DFT results

We ran PET-OMat-S (machine-learned potential) on MnCoPtNi (Pmmm) and found that its lowest zone-center optical phonon frequency (negative if imaginary) is 143.2 1/cm. We ran DFT-r2SCAN on Li2GeO3 (Cmc21) and found that its lowest zone-center optical phonon frequency (negative if imaginary) is 155.4 1/cm. When trigonal ordered Sn0.5Si0.5C (No. 156) is calculated with DFT-PBEsol, the lowest zone-center optical phonon frequency (negative if imaginary) is 165.0 1/cm, the relative permittivity εr (electronic contribution, averaged over directions) is 8.303, the polarization-averaged long-wavelength refractive index is 2.882 and the refractive index difference ne − no is 0.150. When trigonal InBSb2 (No. 156) is calculated with DFT-PBEsol, the lowest zone-center optical phonon frequency (negative if imaginary) is 25.66 1/cm. We ran DFT (LDA) on rhombohedral ordered Ga0.5Al1.5O3 (No. 146) ((0001) biaxial strain, ε = -0.75%) and found that its lowest zone-center optical phonon frequency (negative if imaginary) is 225.9 1/cm. We ran DFT-PBEsol on fluorite-type CoSi2 ((001) biaxial strain, ε = -1.5%) and found that its lowest zone-center optical phonon frequency (negative if imaginary) is 328.5 1/cm. We ran DFT-PBE on MgCdS2 (R-3m) (-0.75% biaxial strain in the (0001) plane) and found that its lowest zone-center optical phonon frequency (negative if imaginary) is 108.5 1/cm, its relative permittivity εr (electronic contribution, averaged over directions) is 6.873 and its polarization-averaged long-wavelength refractive index is 2.622. When rhombohedral Ge3Hf3N8 (No. 146) is calculated with PET-OMAD-S (machine-learned potential), the lowest zone-center optical phonon frequency (negative if imaginary) is 59.08 1/cm. We ran rigid-ion Morse (force field) on SnSiO4 (P21) (remark: doubtful: it relaxed to a cell whose proportions differ from the given one's by over 8%) and found that its lowest zone-center optical phonon frequency (negative if imaginary) is 104.3 1/cm. We ran DFT-PBE on NaCl-type LaAs ((001) biaxial strain, ε = -1.2%) and found that its lowest zone-center optical phonon frequency (negative if imaginary) is 111.2 1/cm. We ran PBE+D3(BJ) on rhombohedral NbSe2 (No. 166) (in the unit cell of NbS2) and found that its lowest zone-center optical phonon frequency (negative if imaginary) is 158.3 1/cm. When hexagonal WSiC2 (No. 186) (in the unit cell of TiSiC2) is calculated with MACE-MPA-0 (machine-learned potential), the lowest zone-center optical phonon frequency (negative if imaginary) is 66.53 1/cm. When wurtzite InAs (No. 186) is calculated with DFT (LDA), the lowest zone-center optical phonon frequency (negative if imaginary) is 39.19 1/cm. We ran DFT-PBEsol on orthorhombic ThOs2B2 (No. 70) and found that its lowest zone-center optical phonon frequency (negative if imaginary) is 55.42 1/cm. When CoAgSb4 (P21/c) is calculated with SevenNet-l3i5 (machine-learned potential), the lowest zone-center optical phonon frequency (negative if imaginary) is 34.80 1/cm. When HfSnS4 (Imma) is calculated with DFT-PBEsol, the lowest zone-center optical phonon frequency (negative if imaginary) is 23.48 1/cm. We ran vdW-DF-cx on zinc-blende SiC (uniaxial ε_[001] = -1.5%, ε⊥ = 0) and found that its lowest zone-center optical phonon frequency (negative if imaginary) is 810.3 1/cm. When Pd2Au (Immm) (+4.5% shear strain between [100] and [010]) is calculated with DFT-PBEsol, the lowest zone-center optical phonon frequency (negative if imaginary) is 100.4 1/cm. We ran MACE-MPA-0 (machine-learned potential) on hexagonal Ru2PdPtSi2 (No. 187) and found that its lowest zone-center optical phonon frequency (negative if imaginary) is -119.7 1/cm. When MgIrSb2 (R3m) is calculated with PET-OMat-S (machine-learned potential), the lowest zone-center optical phonon frequency (negative if imaginary) is 10.48 1/cm. When WTiO4 (Cmmm) is calculated with PET-OMat-S (machine-learned potential) (remark: doubtful: it relaxed to a cell whose proportions differ from the given one's by over 8%), the lowest zone-center optical phonon frequency (negative if imaginary) is -249.1 1/cm. When PbCaFeBiO6 (F-43m) is calculated with MACE-MPA-0 (machine-learned potential), the lowest zone-center optical phonon frequency (negative if imaginary) is -212.8 1/cm. We ran DFT-PBE on cubic Zr3N4 (No. 220) and found that its lowest zone-center optical phonon frequency (negative if imaginary) is 83.14 1/cm. We ran DFT-PBEsol on orthorhombic Mg2ZnO3 (No. 47) (at 1.5 gigapascals) and found that its lowest zone-center optical phonon frequency (negative if imaginary) is 124.7 1/cm, its relative permittivity εr (electronic contribution, averaged over directions) is 3.818 and its polarization-averaged long-wavelength refractive index is 1.954.